{"formula": "tungsten on the indium site near the interface of a-HfO2 on a-In3GaZn2O8", "case": "a-In3GaZn2O8 side, 0.7 Å from interface 2, site with 6 O nearest neighbors", "xc": "HISS", "remark": "one site in one model; one charge is only metastable; the glass itself may hold the carrier; not converged with the cell's size", "trap energy ET − EV for the +2/+1 transition, with respect to the a-In3GaZn2O8 valence band [eV]": 3.23}
{"formula": "V_O–NH complex near the a-HfO2/monolayer WSe2 interface", "case": "2.0 Å deep in a-HfO2, measured from interface 1", "xc": "r2SCAN+rVV10", "remark": "one site in one model; the defect moves or rebonds away from this site; includes a wider rearrangement of the stack; a lower structure may be missing; not checked against measurements", "binding energy (positive if bound) relative to a free NH radical (Fermi level at the VBM of monolayer WSe2) [eV]": 4.47, "binding energy (positive if bound) relative to a free NH radical (Fermi level at mid-gap of monolayer WSe2) [eV]": 5.88, "binding energy (positive if bound) relative to a free NH radical (Fermi level at the CBM of monolayer WSe2) [eV]": 7.29}
{"formula": "H2O adsorbed on Al/Cu-terminated θ-CuAl2(101)", "xc": "optB88-vdW//rev-vdW-DF2", "remark": "the same calculation in rev-vdW-DF2 missed its lab check on binding energies", "ΔG_ads (harmonic approximation, 200 °C, 10 Pa) [eV]": 0.56, "ΔG_ads (harmonic approximation, 300 °C, 10 Pa) [eV]": 0.78, "ΔG_ads (harmonic approximation, 400 °C, 10 Pa) [eV]": 1.00}
{"formula": "ZrSiO4", "sg": "I41/amd", "case": "N on O's site next to P on Si's site, in its lowest form at each charge", "xc": "HSE06", "remark": "the supercell may bias an open shell's anisotropy; not checked against measurements", "lowest eigenvalue of the elastic dipole tensor in charge state +1, with the Fermi level at the VBM (positive for lattice expansion) [eV]": -2.2, "middle principal elastic dipole moment at charge +1, Fermi level at VBM (sign convention: positive expands the crystal) [eV]": 0.0, "elastic dipole tensor, max. principal value (q = +1, EF at VBM, > 0 for expansion) [eV]": 3.3}
{"formula": "orthorhombic RhSi", "sg": "Pnma, orthorhombic", "case": "chlorine diffusing interstitially, parallel to [010], the direction of highest diffusivity, in 1 bar HCl + 1 bar H2, treated as a dilute solid solution with no compound phases, at equilibrium Cl replaces one Si and pushes it off its site", "xc": "RPBE + harmonic transition-state theory on rescaled r2SCAN geometries and vibrations", "remark": "not checked against measurements; the small cell strains the saddle, raising its energy; one hop wasn't confirmed by a DFT saddle, so a barrier may be higher", "log₁₀ of the permeability Φ (atoms m⁻¹ s⁻¹) at 100 °C": -78.4, "log₁₀ of the permeability Φ (atoms m⁻¹ s⁻¹) at 400 °C": -35.8, "log₁₀ of the permeability Φ (atoms m⁻¹ s⁻¹) at 800 °C": -15.9}
{"formula": "WZ Al0.67Sc0.33N(0001) between (0001)-oriented cobalt plates with no voltage across them", "case": "thickness: 8 cation planes, alloy ordering: zigzag chains of the minority cation, electrodes: hcp Co strained to the film, model: abrupt, single-domain", "xc": "PBEsol on r2SCAN+rVV10 geometries", "remark": "the same calculation in HSE06 missed its lab check; an electrode reconstructed", "electron barrier height for polarization directed away from the interface [eV]": 1.19, "conduction-band offset from the electrode Fermi level (P toward the interface) [eV]": 1.27, "hole Schottky barrier height with polarization pointing away from the interface [eV]": 1.63, "hole barrier height for polarization directed toward the interface [eV]": 1.55}
{"formula": "carbon interstitial (C_i) in the vicinity of the Al2O3–4H-SiC(0001) interface", "case": "4.4 Å into 4H-SiC from interface 1 (Si-face (0001), Al2O3/4H-SiC), 1 C + 2 Si bonds at q = +2, 1 C + 3 Si bonds at q = -2", "xc": "HSE06", "remark": "one site in one model", "M_tot (spin) for charge state +1 [μB]": 1, "distance from the C atom to its nearest bonded neighbour, C, charge state +1 [Å]": 1.309, "atomic charge of C in the intrinsic atomic orbital basis, charge state +1 [e]": -0.42, "max. Hirshfeld spin per atom (C, q = +1) [μB]": 0.32}
{"formula": "IrH(CO)4 adsorbed on Ir(111) precovered with 5.8 CO per nm²", "case": "1.03 nm² cell", "xc": "r2SCAN+rVV10//rev-vdW-DF2", "remark": "the same calculation in rev-vdW-DF2 missed its lab check on clean surfaces; the layer rearranges into a higher form than its reference, and a lower one may exist; an adsorbed state may be short-lived; it may split as it lands", "energy of adsorption (negative = exothermic) [eV]": -3.03}
{"formula": "cubic GaAs", "sg": "F-43m, cubic", "case": "Be interstitial at the As-core 90° Shockley partial dislocation, Burgers vector 1/6⟨112⟩, line along ⟨110⟩, glide plane (111), core structure: glide set, with the double-period reconstruction, one defect per 16.0 Å of line", "xc": "r2SCAN", "remark": "this method missed its lab check in Si", "defect–dislocation interaction energy at defect charge q = 0, with attraction counted as positive [eV]": 1.81}
{"formula": "Pca2₁ Hf0.5Zr0.5O2 with 12.5% Ce on the cation sites", "case": "(001) layer, -2% biaxial strain, one quasi-random Hf14Zr14Ce4O64 structure, lowest polarization-inversion path found with no constraint on the path, 32 formula units", "xc": "r2SCAN", "remark": "not checked against measurements", "polarization reversal barrier [meV per formula unit]": 35.5}
{"formula": "cubic W", "sg": "Im-3m, cubic", "case": "kink in the [001]-directed step bounding the (110) terrace, modeled as a stepped and kinked (14 7 -1) surface, not reconstructed, inter-kink distance = 11.0 Å, terrace width = 6.7 Å", "xc": "r2SCAN+rVV10 on rescaled PBEsol geometries", "remark": "this method missed its lab check; not converged with the slab's thickness or the k-mesh; negative in at least one functional, perhaps from numerical error or the kinks' interaction", "E_kink [meV]": -10}
{"formula": "(111) face of bare platinum", "case": "ordered monolayer of the carboxylic acid C11H5F17O2 (R-COOH → RCOO* + ½ H2, R = 1H,1H,2H,2H-perfluorodecyl), molecules packed at 3.75 per nm², 1 to a cell", "xc": "r2SCAN+rVV10 on rev-vdW-DF2 geometries", "remark": "this kind of calculation missed its lab check; such changes were mostly too negative", "work function shift relative to the uncoated surface [eV]": 0.15}